Simulation summary

r²SCAN gives PdAu2 [Cmcm, no. 63] a formation energy from the elements of -0.1 eV/atom.